First-principles data

Task: estimate the PBEsol result for Ir2PtNiSi4 (iridium platinum nickel silicide) [Pm, No. 6] (+2.4% (100) biaxial strain).
Answer: lattice constant a 5.241 Å, lattice constant b 3.582 Å, lattice constant c 6.125 Å, density 10.84 g/cm³, mean distance to the nearest neighbour 2.401 Å and shortest distance from Pt to its first shell of neighbours 2.403 Å

Task: estimate the HSE06@PBE result for In2GaAlO6 [R3] (+2% uniaxial strain along [0001], other dimensions held).
Answer: calculated band gap 3.70 eV